Computed values

Within r2SCAN, Sr₂Zn₃SnGe₄ (strontium zinc tin germanide) [P4̄m2] is found to have a mean Sr Bader volume of 19.8 Å^3, a mean Zn Bader volume of 17.5 Å^3, a mean Sn Bader volume of 25.7 Å^3 and a mean Ge Bader volume of 25.6 Å^3.

Sr₂AlRuO₆ (strontium aluminum ruthenium oxide) [Fm3̄m] was studied in r²SCAN shifted to the HSE06 gap, where its refractive index in the long-wavelength limit equals 2.37, its high-frequency dielectric constant ε_∞ equals 5.63, its refractive index n (λ = 589 nm) equals 2.67, its photon energy hν at the 1 per micron onset of direct absorption equals 2.64 eV, its calculated energy difference ΔE (absorption onset minus band gap) equals 0.78 eV and its photon energy hν at the 10 per micron onset of direct absorption equals 2.76 eV.

Y₂PtAs₂ (yttrium platinum arsenide) [P6₃mc] was studied in r2SCAN, where its As 4p orbital occupancy per atom equals 3.9 and its centre of gravity of the occupied As 4p states with respect to the Fermi energy equals -3.25 eV.

Al₂Ag₂TeSe₃ [C2] was studied in r²SCAN+rVV10, where its enthalpy of formation equals -0.62 eV/atom.